{"formula": "the reactant complex of the gas-phase reaction MoOCl4 + SiH3OSiOSiH3 → MoO(SiCl(OSiH3)2)Cl3", "case": "singlet; second reactant: a molecular model of a twofold Si, which is a silylene; surface modeled: silica", "xc": "ωB97M-V//ωB97X-D3(BJ)", "remark": "not checked against measurements", "enthalpy at 298 K relative to the separated reactants [kJ/mol]": -47.2}
{"formula": "wurtzite-structure GaN containing 8.33 at.% lithium and 8.33 at.% tantalum relative to total cations", "case": "σ = 0, Ga40Li4Ta4N48 SQS (one configuration), lowest path found for P reversal of 48 f.u., no constraint on the path", "xc": "r²SCAN+rVV10", "volume per cation site (at the transition state) [Å³]": 23.60, "c/a ratio (at the transition state)": 1.621, "theoretical band gap (at the transition state) [eV]": 1.5}
{"formula": "GaAlAs2 (P-4m2) with a substitutional Mg concentration of 3.4×10²⁰/cm³ (3.12% of Ga lattice sites)", "case": "ordered alloy, periodic dopants in charge state q = 0, undoped lattice parameters from r2SCAN", "xc": "DFT (r2SCAN)", "remark": "not checked against measurements", "mean linear lattice strain if the cell were freed [%]": 0.079, "lattice strain along c if the cell were freed [%]": 0.095, "lattice strain perpendicular to c if the cell were freed [%]": 0.072, "linear lattice strain per dopant density [Å³]": 2.32, "theoretical change in the band gap from the dopants' lattice strain alone [eV]": -0.008}
{"formula": "diamond (carbon)", "case": "substitutional Cd atom, charge state +1, total spin 3/2, approximate point group Td (-43m)", "xc": "DD-PBE0 on HSE06 geometries", "remark": "such values missed their lab check; not corrected for spin contamination; values under 150 MHz may be the supercell's", "zero-field splitting D (spin-spin part only) [MHz]": 0.00, "size of the zero-field splitting E (spin-spin part only) [MHz]": 0.00}
{"formula": "atomic Cl adsorbed on Co/Si-terminated CoSi(100) precovered with 2.6 acac per nm²", "case": "1.56 nm² cell, acac: acetylacetonate", "xc": "optB88-vdW//rev-vdW-DF2", "remark": "the same calculation in rev-vdW-DF2 missed its lab check on clean surfaces", "adsorption energy (negative if bound) [eV]": -3.31}
{"formula": "bixbyite yttrium(III) oxide", "case": "substitutional Zr impurity at the Y site paired with a substitutional Ge impurity at the Y site, charge 0, on the Y site with 6 O at 2.28 Å and the Y site with 6 O at 2.25 to 2.33 Å, atom: Ge with 3 O at 2.00 to 2.06 Å, part of the defect", "xc": "r²SCAN ΔSCF", "remark": "such values missed their lab check", "core-level Ge 2p binding-energy shift (relative to Ge on Y's site at charge +1) [eV]": -1.57, "initial-state part of the Ge 2p shift (relative to Ge on Y's site at charge +1) [eV]": -1.46, "final-state (screening) part of the Ge 2p shift (relative to Ge on Y's site at charge +1) [eV]": -0.11}
{"formula": "amorphous oxide with a metal composition of In:Ga:Zn = 2:1:1", "case": "O atom (bonded to 2 In and 1 Ga; to 3 In and 1 Ga without the defect; 2.74 Å from the defect) at an O vacancy holding one H (charge -1; as H on metal; the missing O was bonded to 3 In and 1 Zn; nearest metals In at 1.8 Å, In at 2.1 Å, Zn at 2.2 Å, In at 2.3 Å and Ga at 3.2 Å)", "xc": "DFT (r2SCAN)", "remark": "not checked against measurements; a learned potential made the glass; it may ionize in a larger cell; metals trap two of the electrons, and in HSE06 such forms are almost never as stable as charge +1; without the cell's charged background, about 0.2 eV higher per unit of positive charge; with the core hole its sign may differ", "initial-state O 1s binding-energy shift (relative to its element's mean in the defect-free film) [eV]": -0.81, "initial-state O 1s binding-energy shift (relative to the same atom without the defect) [eV]": -0.18}
{"formula": "substitutional O at the N dangling-bond site (two Si back-bonds) close to the interface of Si2N2O and Si(001)", "case": "at a depth of 0.4 Å in amorphous Si2N2O from interface 1", "xc": "DFT (r2SCAN)", "remark": "one site in one model; one charge is only metastable; the same calculation in HSE06 missed its lab check", "transition level above valence band of Si (+2/0) [eV]": -0.61, "transition level above valence band of Si (+1/0) [eV]": -1.47}
{"formula": "amorphous ternary oxide containing indium and zinc in a mole ratio of 5 to 1", "case": "Zn atom (bonded to 4 O at 1.92 to 2.02 Å), pristine structure from quench run 7", "xc": "LAK on r²SCAN geometries", "remark": "such values missed their lab check; a learned potential made the glass", "quadrupole coupling C_Q of ⁶⁷Zn [MHz]": -15.1}
{"formula": "Ni at the Mo/TiN coincidence phase boundary, (110) plane of Mo against the N-terminated (111) plane of TiN", "case": "area per solute 0.98 nm², supercell with 14:13 surface cells, rotation angle 0.8°, in-plane strains in TiN of 0.2% and -2.7%", "xc": "RPBE", "remark": "not checked against measurements; an idealized interface, with no sites tried inside the TiN", "segregation energy from a substitutional site in bulk Mo (negative if bound) (most stable site) [eV]": -0.52}
{"formula": "gallium(III) nitride", "case": "substitutional P impurity at the N site paired with a substitutional Li impurity at the Ga site, charge +1, spin 1/2, about C1 symmetry, nucleus: Ga with 4 N at 1.93 to 1.99 Å, 3.01 Å from the atom with the most spin", "xc": "PBEsol on HSE06 geometries", "remark": "this charge is never the stable one; rough, as it's sensitive to the k-mesh; the isotropic part lacks core polarization", "isotropic ⁶⁹Ga hyperfine coupling a [MHz]": 26.1, "axial ⁶⁹Ga hyperfine coupling b (A∥ = a + 2b) [MHz]": 1.97}
{"formula": "Re(0001) (clean surface)", "case": "ordered monolayer of the phosphonic acid C6H7O3P (R-PO(OH)2 → RPO3H* + ½ H2, R = phenyl), 2-molecule cell, 5.08 molecules/nm²", "xc": "rev-vdW-DF2", "remark": "this kind of calculation missed its lab check", "monolayer thickness (from the uncoated surface's top atom to the molecules', not counting H) [Å]": 7.3}
{"formula": "hydrogen interstitial (H_i) in the vicinity of the Al2O3–4H-SiC(0001) interface", "case": "d = 2.4 Å into a-Al2O3, interface 2 (4H-SiC C face, (000-1)), 1O bonded at charge +1, 2Al bonded at charge -1", "xc": "TASK", "remark": "one site in one model; one charge is only metastable; the H stays a proton, with its electrons on the stack's own atoms; its depth differs with its charge; the same calculation in HSE06 missed its lab check", "transition level above valence band of 4H-SiC (+1/0) [eV]": 4.06, "transition level above valence band of 4H-SiC (0/-1) [eV]": -1.66}
{"formula": "α-cristobalite SiO2(101) slab bearing 4.9 single silanols (≡Si-OH) per square nanometer of surface", "case": "band of the umbrella of CH3 bonded to Si (3 modes per cell) at the reacting site before the step O-SiMe3* + SiH2Cl2 → O-SiH2Cl* + SiMe3Cl (earlier: SiMe3(NMe2) binds at O-H and loses NMe2 as HNMe2), simulation cell of 1.6 nm²", "xc": "rev-vdW-DF2", "remark": "not checked against measurements", "infrared intensity (per cell, field normal to the surface) [km/mol]": 17}
{"formula": "the reaction Rh(acac)3* → Rh(CH3C(O)CHC(CH2)O)(acac)2* + H* on Rh(211) precovered with 0.6 CH3 per nm²", "case": "1.78 nm² cell, acac: acetylacetonate", "xc": "harmonic transition-state theory on rev-vdW-DF2", "remark": "this method missed its lab check on clean surfaces' barriers; any barrier to entering the layer is left out; may be too fast, as any rise to the separated fragments isn't counted", "log10 of the reaction probability per collision from the gas (300 °C, if the layer doesn't block it)": 0.0}
{"formula": "Si(100)-(2×1) slab fully I-capped at the dimers, one I per dimer atom", "case": "etch step (*Si)2(*SiI)SiI → the surface without it + SiI2(g) (SiI2 leaving, with its neighbour's I), cell area 1.18 nm²", "xc": "RPBE//r²SCAN+rVV10", "remark": "r2SCAN+rVV10 missed its lab check on barriers; for the first to leave a perfect terrace; includes the strain of a crowded layer; the product is barely a minimum; the saddle may be that of another motion", "reverse barrier (from the adsorbed products) [eV]": 0.02}
{"formula": "amorphous ternary oxide containing indium and gallium in a mole ratio of 1 to 5", "case": "O atom (bonded to 2 Ga; to 1 In and 2 Ga without the defect; 2.51 Å from the defect) at interstitial H (charge -1; as H on metal; nearest metals In at 1.7 Å, Ga at 2.3 Å, Ga at 2.7 Å, Ga at 2.9 Å and Ga at 3.0 Å)", "xc": "DFT (r2SCAN)", "remark": "not checked against measurements; a learned potential made the glass; usually not the lowest form at this charge; includes a lasting rearrangement of the glass; without the cell's charged background, about 0.2 eV higher per unit of positive charge; with the core hole its sign may differ", "initial-state O 1s binding-energy shift (relative to its element's mean in the defect-free film) [eV]": -0.94, "initial-state O 1s binding-energy shift (relative to the same atom without the defect) [eV]": -0.66}
{"formula": "the reaction TaCpN* + H* → TaN* + CpH* on N-terminated ε-TaN(10-11)", "xc": "RPBE//rev-vdW-DF2", "remark": "the saddle is only one stage's, and another may be higher; DFT didn't follow the whole path", "activation barrier from the separately adsorbed reactants [eV]": 2.98}
{"formula": "uncovered (100) face of Si0.5Ge0.5, reconstructed into asymmetric dimers with primitive (2×2) periodicity", "case": "N atom (bonded to 2 C and Si, and to Si of the surface) of intact adsorbed SiMe3(NMe2), adsorbed at an areal density of 0.82/nm²", "xc": "r²SCAN ΔSCF on r²SCAN+rVV10 geometries", "remark": "its lab check passed, but had no case like this; one random arrangement of the alloy", "core-level N 1s binding energy (from the vacuum level of the adsorbate-free surface, calibrated to one measured line) [eV]": 405.31}
{"formula": "gaseous Ni(N(CH3)2)Cl", "xc": "ωB97M-V//ωB97X-D3(BJ)", "ground-state spin multiplicity": 3}
{"formula": "CH2NCH adsorbed on Al-terminated Ni2Al3(10-11)", "xc": "RPBE//rev-vdW-DF2", "remark": "the same calculation in rev-vdW-DF2 missed its lab check", "formation energy (against CH4(g), NH3(g) and H2(g)) [eV]": 2.67}
{"formula": "*N2O → *NO + *N on C6H6*-precovered Mo(110), 1.7 C6H6* nm⁻²", "case": "A = 1.75 nm²", "xc": "optB88-vdW//rev-vdW-DF2", "remark": "the same calculation in rev-vdW-DF2 missed its lab check on clean surfaces' barriers; an adsorbed state may be short-lived; it may split as it lands; the barrier may be too high, as the path starts above the reactants' lowest state; the layer rearranges into a higher form than its reference, and a lower one may exist; a lower path, on which other bonds change too, may exist", "activation barrier from the adsorbed reactant [eV]": 0.77}
{"formula": "Ga2O3 (monolayer, structure type α-In2Se3)", "case": "polar initial geometry, 4-coordinated metal lower and 6-coordinated metal upper, then relaxed", "xc": "r²SCAN+rVV10", "remark": "not checked against measurements", "thickness between its outer atomic planes [Å]": 4.47, "height of the middle anion above the metals' mean [Å]": 0.244, "out-of-plane 2D polarization (positive upward) [pC/m]": -25.35, "electrostatic potential step (vacuum above minus below) [V]": -2.863}
{"formula": "BiSbTe3", "sg": "P2/m", "case": "substitutional Sn impurity at the Sb site, ordered structure, atoms exchanged with the bulk elements", "xc": "rev-vdW-DF2 with HSE06 band edges", "remark": "an unsure finite-size correction; not checked against measurements", "formation energy with Fermi level in mid gap [eV]": -0.37, "most stable charge with Fermi level in mid gap [e]": -1}